Simulation summary

Compound, System, Functional, Remark, Result
(2×1) reconstruction of clean Si(001), "reaction NH3(g) → NH2* + H* (dissociative adsorption) at facing atoms of two dimer rows (bare Si and bare Si), in-plane supercell area of 2.36 nm²", transition-state theory on rev-vdW-DF2//r2SCAN+rVV10, r2SCAN+rVV10 missed its lab check on barriers; the path was followed in a higher electronic state, "log10 of the rate of crossing the barrier in s⁻¹ (from the gas at 1 Torr, per free site, 600 °C) 4.6; log10 of the rate of crossing the barrier in s⁻¹ (from the gas at 1 Torr, per free site, 800 °C) 4.2; log10 of the rate of crossing the barrier in s⁻¹ (from the gas at 1 Torr, per free site, 1000 °C) 4.0; log10 of the rate constant of crossing the barrier in s⁻¹ (from the adsorbed state, 400 °C) 5.5; log10 of the rate constant of crossing the barrier in s⁻¹ (from the adsorbed state, 600 °C) 7.1; log10 of the rate constant of crossing the barrier in s⁻¹ (from the adsorbed state, 800 °C) 8.2"
"Si0.5Ge0.5(100)-(2×1), with one H on each dimer atom", "etch step (*Ge)2(*GeH)SiH + H2O(g) → (*Ge)2SiH(OH) + *GeH2 (H2O breaking the Si-Ge dimer bond), at a site where one Si atom starts bonded to H at 1.49, Ge at 2.38, Ge at 2.39, Ge at 2.44 Å, 1.22 nm² cell", transition-state theory on ωB97M-V//r2SCAN+rVV10, r2SCAN+rVV10 missed its lab check on barriers; one random arrangement of the alloy, "log10 of the rate of crossing the barrier in s⁻¹ (from the gas at 1 Torr, per free site, 25 °C) -15.9; log10 of the rate of crossing the barrier in s⁻¹ (from the gas at 1 Torr, per free site, 250 °C) -7.9; log10 of the rate of crossing the barrier in s⁻¹ (from the gas at 1 Torr, per free site, 600 °C) -3.5; log10 of the rate constant of crossing the barrier in s⁻¹ (from the adsorbed state, 25 °C) -9.3; log10 of the rate constant of crossing the barrier in s⁻¹ (from the adsorbed state, 250 °C) -0.5"
a-SiO2 (4.1 OH/nm²), "etch step (*O)2SiF2 + PF5(g) → (*O)SiF3 + *OPF4 (PF5 breaking the Si-O back bond; once the site has reacted with 1 HF), central Si with r(Si–F) = 1.57, 1.58 Å and r(Si–O) = 1.59, 1.61 Å before reaction, scissile bond 1.59 Å, A_cell = 1.45 nm²", transition-state theory on RPBE//r2SCAN+rVV10, "r2SCAN+rVV10 missed its lab check on barriers; one patch of a glass that a learned potential made; one site of one small amorphous model; the surface is metastable, as it has a lower form", "log10 of the rate of crossing the barrier in s⁻¹ (from the gas at 1 Torr, per free site, 25 °C) -32.6; log10 of the rate of crossing the barrier in s⁻¹ (from the gas at 1 Torr, per free site, 250 °C) -18.7; log10 of the rate of crossing the barrier in s⁻¹ (from the gas at 1 Torr, per free site, 600 °C) -11.1"
β-Si3N4(0001) with 6.0 surface NH2 and 6.0 surface NH species per square nanometre, "reaction N-Zr(C5H5)(NMe2)2* + NH3 → N-Zr(C5H5)(NH2)(NMe2)* + HNMe2 (co-reactant's ligand exchange; following N-H* + ZrCp(NMe2)3 → N-Zr(C5H5)(NMe2)2* + HNMe2; the grafted Zr is bonded to one NH of the surface), A = 1.50 nm² per surface cell", transition-state theory on ωB97M-V//r2SCAN+rVV10, r2SCAN+rVV10 missed its lab check on barriers, "log10 of the rate of crossing the barrier in s⁻¹ (from the gas at 1 Torr, per free site, 100 °C) -3.7; log10 of the rate of crossing the barrier in s⁻¹ (from the gas at 1 Torr, per free site, 200 °C) -2.5; log10 of the rate of crossing the barrier in s⁻¹ (from the gas at 1 Torr, per free site, 300 °C) -1.7; log10 of the rate of crossing the barrier in s⁻¹ (from the gas at 1 Torr, per free site, 400 °C) -1.1; log10 of the rate constant of crossing the barrier in s⁻¹ (from the adsorbed state, 100 °C) 3.7; log10 of the rate constant of crossing the barrier in s⁻¹ (from the adsorbed state, 200 °C) 5.7"
H-covered Ge(111), "reaction Si3H8(g) + H* → SiH3* + Si2H6(g) (exchange with a surface group; the two bonds swap partners) at a surface Ge atom, 1.25 nm² cell", transition-state theory on rev-vdW-DF2//r2SCAN+rVV10, not checked against measurements, "log10 of the rate of crossing the barrier in s⁻¹ (from the gas at 1 Torr, per free site, 300 °C) -13.2; log10 of the rate of crossing the barrier in s⁻¹ (from the gas at 1 Torr, per free site, 400 °C) -11.0; log10 of the rate of crossing the barrier in s⁻¹ (from the gas at 1 Torr, per free site, 500 °C) -9.3; log10 of the rate constant of crossing the barrier in s⁻¹ (from the adsorbed state, 300 °C) -4.1; log10 of the rate constant of crossing the barrier in s⁻¹ (from the adsorbed state, 400 °C) -1.6; log10 of the rate constant of crossing the barrier in s⁻¹ (from the adsorbed state, 500 °C) 0.3"